First-principles data

* non-crystalline In–Ga–Zn oxide with [In]:[Ga]:[Zn] = 1:1:2, Zn atom (bonded to 3 O and 1 H; to 4 O without the defect; 1.77 Å from the defect) at an O vacancy holding one H (charge +1; as H on metal; the missing O was bonded to 1 In, 1 Ga and 2 Zn; nearest metals Zn at 2.0 Å, Zn at 2.0 Å, In at 2.2 Å, Ga at 2.5 Å and Zn at 3.4 Å): LAK on r2SCAN geometries (remark: such values missed their lab check; a learned potential made the glass) quadrupole coupling C_Q of ⁶⁷Zn -23.6 MHz
* adsorbed CH3C(CH)O on Mo(110): rev-vdW-DF2 (remark: this method missed its lab check) formation energy (against CH4(g), H2O(g) and H2(g)) 1.26 eV
* tetragonal (P42/nmc) HfO2 with Si on 6.25% of the cation sites, with the dopants filling adjacent cation planes in turn, normal to the polar phase's b axis, stress-free, Hf30Si2O64 cell: LDA (remark: not checked against measurements) mean optical permittivity 5.12
* F on O's site in amorphous In-Ga oxide (In:Ga = 1:5), charge -1, as a fluoride ion, with two electrons trapped near it, with F bonded to Ga at 1.97 Å, Ga at 2.00 Å: r2SCAN (remark: a learned potential made the glass; the ion has left its site, so it's more like an interstitial near a neutral vacancy) highest harmonic wavenumber of the defect's atoms, with the host held 435 cm-1, Bader charge of that F -0.80 e
* gaseous Cu(dmap)2, name: bis(1-dimethylamino-2-propoxo)copper: ωB97M-V//ωB97X-D3(BJ) (remark: not checked against measurements) adiabatic ionization energy 6.72 eV, adiabatic electron affinity (the anion is rearranged) 0.94 eV
* the aqueous cleavage of the Si-N bond of Si(OH)-NH at a corner of the cage Si4(NH)6, whose other corners bear H (a cluster model of silicon nitride) by water, 3 further explicit waters, in pure water, direct path with no adduct: LC-ωPBE-D3(BJ)/SMD//B3LYP-D4 (remark: this method missed its lab check; ωB97M-V's Si-N barriers are far below those from measured etch rates) Gibbs energy barrier at 25 °C (largest rise from the reactants or any minimum reached first) 55.2 kJ/mol, log10 of the Eyring rate per bond in s⁻¹ (25 °C, in pure water) 3.1
* porous organosilicate glass (SiCOH) with two methyl groups to three Si (modelled as Si27C18O45H54), one HCl molecule: PBE0-D3(BJ) on r2SCAN+rVV10 geometries (remark: not checked against measurements; the glass is a bond-switching model) solution energy at the lowest site (from the free gas, negative if bound, median over 5 cells) -0.43 eV
* amorphous SiO2 with 4.1 OH/nm², reaction Al(iBu)3 → AlC8H18* + C4H9* (Al(iBu)3 = triisobutylaluminium), supercell area of 1.45 nm²: r2SCAN+rVV10 (remark: this method missed its lab check on barriers; one patch of a glass that a learned potential made; the slab has a lower form) activation barrier (from the adsorbed state) 1.25 eV, transition-state energy (relative to the separated reactants) -0.25 eV
* T-phase (P4mm) BaTiO3 (001) layer between two grounded Pt (001) contacts, 17 cation planes thick, ending in TiO2, at -2% biaxial strain, fcc Pt strained to fit the film, abrupt single-domain model, planes counted from the interface that the polarization points away from: r2SCAN+rVV10 (remark: not checked against measurements) density of states at the Fermi level in cation plane 1 0.097 per eV per cation, density of states at the Fermi level in cation plane 2 0.0076 per eV per cation, density of states at the Fermi level in cation plane 3 0.0053 per eV per cation, density of states at the Fermi level in cation plane 4 0.00014 per eV per cation, density of states at the Fermi level in cation plane 5 0.00026 per eV per cation, density of states at the Fermi level in cation plane 6 4.2e-06 per eV per cation
* adsorbed SiF2 on Si-terminated CoSi2(111): detailed balance with unit sticking on rev-vdW-DF2 (remark: this method missed its lab check on binding energies) log10 of the desorption rate constant in s⁻¹ (200 °C) -3.6, log10 of the desorption rate constant in s⁻¹ (300 °C) 0.0, log10 of the desorption rate constant in s⁻¹ (400 °C) 2.4
* Ru adatom on a pseudomorphic monolayer of Pd on Ru(0001): PBEsol (remark: the same calculation in r2SCAN+rVV10 missed its lab check on metal adatoms; the added element's arrangement is assumed) adsorption energy from the free atom (negative if bound) -4.097 eV
* w-ZnO with a 180° domain wall on (11-20), inversion domain boundary of armchair type, -4% equibiaxial strain ⊥ c: PBEsol (remark: not checked against measurements) wall energy 238.2 mJ/m², barrier for the whole wall to move one step 216.5 mJ/m², change in polarization across the wall 207.0 μC/cm²